Simulation summary

Compound & Space group & Case & Theory & Remark & Metastable donor level (0/+) above Ev [eV] & Metastable donor level (0/+) below Ec [eV] \\
\hline
monoclinic HfO2 & P21/c & Mg on Hf's site next to Nb on Hf's site & HSE06 & the host may rearrange around Mg_Hf–Nb_Hf(+1) & 1.41 & 4.27 \\